First-principles data

- monteponite (CdO), neutral H interstitial, supercell size: 32 atoms, chemical potential limit: Cd-rich: r²SCAN (remark: doubtful: it includes the strain energy of another functional's geometry) energy of formation 0.29 eV
- tetragonal GaInN2 (I-42d, No. 122): LDA (remark: doubtful: it includes the strain energy of another functional's geometry) formation energy per atom -0.47 eV per atom
- ZrS2, neutral vacancy on the S sublattice in a sheet, -0.75% in-plane biaxial strain, 36-atom supercell: LDA (remark: doubtful) total spin moment per cell 0.497 μ_B, maximum local spin moment 0.029 μ_B
- monoclinic Sb4SeS5 (Cm, No. 8), 2D sheet, 3L: r²SCAN+D4 (remark: doubtful) conduction band minimum below the vacuum level 4.83 eV
- orthorhombic WMo3Si8 (Immm, No. 71), (010)-oriented surface, 3.9 Å thin film: WC work function 4.63 eV
- tetragonal Fe2As (P4/nmm), (100) surface, 3.7 Å film: LDA density of states N(E) averaged over approximately E_F ± 0.2 eV 0.915 states/eV per atom, spin polarization around the Fermi energy -43.11 %, maximum local spin moment 2.454 μ_B
- orthorhombic GeS, 2D sheet, thickness 1 layer: rev-vdW-DF2 mean nearest-neighbour distance 2.416 Å, out-of-plane distance between the outermost atoms 2.595 Å, cell length a 3.670 Å, unit cell dimension b 4.333 Å
- trigonal AlLiS2 (P3m1, No. 156), neutral Al on the S site (next to 3 Al and 1 Li), 36-atom simulation cell, with respect to the elemental phases: PBE+D3 (remark: doubtful: it includes the strain energy of another functional's geometry) energy of formation 4.90 eV
- monoclinic Al2Ga2InAs5 (Cm, No. 8): SevenNet-l3i5 (machine-learned potential) V/N 24.9 Å^3/atom
- GeBi2Te4 (R3m), neutral Te vacancy (next to 3 Bi), 28-atom cell: rVV10 avg. 1NN radial relaxation around the defect (+ outward, − inward) -0.130 Å, max. displacement of host atoms 0.184 Å
- orthorhombic TiSi (Cmmm, No. 65), (010)-oriented surface, 4.1 Å thin film: PBEsol work function 3.74 eV
- trigonal SnGe3 (P3m1, No. 156): r²SCAN cell length a 4.162 Å, unit-cell parameter c 6.883 Å
- monoclinic Sn3K4Si9P12 (Pm, No. 6): PBE mean interatomic distance between tin and its 3 nearest neighbouring atoms 2.565 Å, mean interatomic distance between silicon and its 3 nearest neighbouring atoms 2.354 Å
- trigonal Pb4Si5Ge3 (P3m1, No. 156): rSCAN (remark: doubtful: it includes the strain energy of another functional's geometry) ΔE_mix vs. P-6m2 PbGe2 and P-6m2 PbSi2 16.46 meV per atom
- hexagonal TiSiC2 (P6_3mc, No. 186), (10-10)-oriented surface, 11.1 Å thin film: PBE conduction band minimum below the vacuum level 2.97 eV
- rhombohedral BiNaSSe (R3m, No. 160), (11-20)-oriented surface, 6.1 Å thin film: HSE06@PBE calculated lowest direct bandgap 1.281 eV